First-principles data

GAM predicts that tetragonal intermetallic IrRu8 (#139) has a volume of 14 Å3/atom.